Computed values

## Ru$_{2}$HfSi (space group Fm$\bar{3}$m), B-for-Si substitution
r2SCAN with HSE06 band edges results
acceptor ionization energy (0/-): 0.00 eV
acceptor level (0/-) below E$_{c}$: 0.84 eV

## w-aluminum nitride, Ga-for-Al substitution next to a vacant N site
HSE06 results
acceptor ionization energy (0/-): 4.50 eV
acceptor level (0/-) below E$_{c}$: 1.10 eV
double acceptor level (-/2-) above E$_{v}$: 5.21 eV
double acceptor level (-/2-) below E$_{c}$: 0.39 eV

## TmMoO$_{4}$F (space group C2/m), Mg-for-Tm substitution
r2SCAN with HSE06 band edges results
remark: further charges may be stable; 4f levels left out
acceptor ionization energy (0/-): 1.85 eV
acceptor level (0/-) below E$_{c}$: 3.36 eV

## tetragonal germanium dioxide, Ge interstitial
r2SCAN with HSE06 band edges results
remark: further charges may be stable
transition level (4+/2+) above E$_{v}$: 2.46 eV
transition level (4+/2+) below E$_{c}$: 1.28 eV
double donor level (2+/+) above E$_{v}$: 3.65 eV
double donor level (2+/+) below E$_{c}$: 0.09 eV
donor level (+/0) above E$_{v}$: 3.71 eV
donor ionization energy (+/0): 0.02 eV

## ordered Ge$_{0.75}$Si$_{0.25}$O$_{2}$ (space group P3$_{2}$21), Al-for-Si substitution
r2SCAN with HSE06 band edges results
remark: further charges may be stable
acceptor ionization energy (0/-): 2.24 eV
acceptor level (0/-) below E$_{c}$: 3.61 eV

## La$_{2}$Si$_{2}$O$_{7}$ (lanthanum disilicate) (space group P1), Al-for-Si substitution, Wyckoff site 1a, x = 0.58, y = 0.44, z = 0.36
r2SCAN with HSE06 band edges results
acceptor ionization energy (0/-): 1.32 eV
acceptor level (0/-) below E$_{c}$: 4.84 eV

## ZnGaAsS (space group R3m), C-for-As substitution
r2SCAN with HSE06 band edges results
acceptor ionization energy (0/-): 0.04 eV
acceptor level (0/-) below E$_{c}$: 1.87 eV

## CaAlSiO$_{4}$F (space group C2/c), Ce-for-Ca substitution
r2SCAN with HSE06 band edges results
double acceptor level (-/2-) above E$_{v}$: 7.17 eV
double acceptor level (-/2-) below E$_{c}$: 0.09 eV
triple acceptor level (2-/3-) above E$_{v}$: 7.18 eV
triple acceptor level (2-/3-) below E$_{c}$: 0.08 eV

## bixbyite In2O3 (space group Ia-3), N on O's site next to interstitial H
HSE06 results
remark: N_O–H_i(+4) may not be converged
transition level (4+/3+) above E$_{v}$: 0.94 eV
transition level (4+/3+) below E$_{c}$: 1.66 eV

## Sr$_{2}$In$_{2}$O$_{5}$ (space group C2/m), Sn-for-In substitution
DD-RSH-CAM results
donor level (+/0) above E$_{v}$: 4.15 eV
donor ionization energy (+/0): 0.02 eV

## MgHgSi$_{2}$P$_{4}$ (space group I$\bar{4}$), vacant P site
DD-RSH-CAM results
remark: further charges may be stable
transition level (3+/+) above E$_{v}$: 0.41 eV
transition level (3+/+) below E$_{c}$: 1.82 eV
donor level (+/0) above E$_{v}$: 0.92 eV
donor ionization energy (+/0): 1.31 eV
acceptor ionization energy (0/-): 1.08 eV
acceptor level (0/-) below E$_{c}$: 1.15 eV

## Cd$_{2}$OSe (space group I$\bar{4}$2d), H interstitial defect
HSE06 results
donor level (+/0) above E$_{v}$: 0.84 eV
donor ionization energy (+/0): 0.00 eV

## ZnBe$_{3}$Se$_{4}$ (space group P$\bar{4}$3m), Li-for-Be substitution
HSE06 results
acceptor ionization energy (0/-): 0.19 eV
acceptor level (0/-) below E$_{c}$: 3.37 eV

## Sr2CaO3 (space group P-3m1), interstitial O
HSE06 results
donor level (+/0) above E$_{v}$: 0.27 eV
donor ionization energy (+/0): 4.60 eV
transition level (0/2-) above E$_{v}$: 3.13 eV
transition level (0/2-) below E$_{c}$: 1.74 eV

## LiNbO3-type lithium tantalate, W-for-Li substitution
HSE06 results
acceptor ionization energy (0/-): 4.41 eV
acceptor level (0/-) below E$_{c}$: 0.99 eV

## Ca4SiN4 (space group P21/c), interstitial Ca
HSE06 results
remark: further charges may be stable
double donor level (2+/+) above E$_{v}$: 2.33 eV
double donor level (2+/+) below E$_{c}$: 0.13 eV
donor level (+/0) above E$_{v}$: 2.43 eV
donor ionization energy (+/0): 0.03 eV

## CdPtGeO5 (space group C2/c), interstitial H
r2SCAN with HSE06 band edges results
donor level (+/0) above E$_{v}$: 1.68 eV
donor ionization energy (+/0): 0.68 eV
acceptor ionization energy (0/-): 1.69 eV
acceptor level (0/-) below E$_{c}$: 0.68 eV

## Sc$_{2}$(SeO$_{3}$)$_{3}$ (scandium selenite) (space group P6$_{3}$/m), F-for-O substitution, Wyckoff site 12i, x = 0.17, y = 0.75, z = 0.58
HSE06 results
donor level (+/0) above E$_{v}$: 2.78 eV
donor ionization energy (+/0): 2.93 eV
acceptor ionization energy (0/-): 3.66 eV
acceptor level (0/-) below E$_{c}$: 2.05 eV

## ordered Hf$_{0.5}$Zr$_{0.5}$O$_{2}$ (space group Pc), Mg-for-Hf substitution next to an Y-for-Zr substitution, ordered alloy phase
r²SCAN results
remark: the host may rearrange around Mg_Hf–Y_Zr(0)
acceptor ionization energy (0/-): 0.50 eV

## breyite (calcium metasilicate) (space group P$\bar{1}$), Ca interstitial
HSE06 results
remark: further charges may be stable
double donor level (2+/+) above E$_{v}$: 5.01 eV
double donor level (2+/+) below E$_{c}$: 1.60 eV
donor level (+/0) above E$_{v}$: 6.13 eV
donor ionization energy (+/0): 0.48 eV

## α-alumina, Ca-for-Al substitution
HSE06 results
double donor level (2+/+) above E$_{v}$: 0.24 eV
double donor level (2+/+) below E$_{c}$: 7.86 eV
donor level (+/0) above E$_{v}$: 0.64 eV
donor ionization energy (+/0): 7.47 eV
acceptor ionization energy (0/-): 0.99 eV
acceptor level (0/-) below E$_{c}$: 7.12 eV

## cubic hafnium(IV) nitride (space group I$\bar{4}$3d), Si-for-N substitution
r2SCAN with HSE06 band edges results
transition level (3+/+) above E$_{v}$: 1.00 eV
transition level (3+/+) below E$_{c}$: 0.94 eV
transition level (+/-) above E$_{v}$: 1.37 eV
transition level (+/-) below E$_{c}$: 0.58 eV

## monoclinic zirconia, Hf-for-Zr substitution next to a Ti-for-Zr substitution
r²SCAN results
acceptor ionization energy (0/-): 3.35 eV
double acceptor level (-/2-) above E$_{v}$: 4.24 eV

## MgZnSe2 (space group Pmn21), Se on Zn's site
r2SCAN+rVV10 with HSE06 band edges results
double donor level (2+/+) above E$_{v}$: 0.34 eV
double donor level (2+/+) below E$_{c}$: 2.64 eV
donor level (+/0) above E$_{v}$: 0.79 eV
donor ionization energy (+/0): 2.19 eV
acceptor ionization energy (0/-): 2.04 eV
acceptor level (0/-) below E$_{c}$: 0.94 eV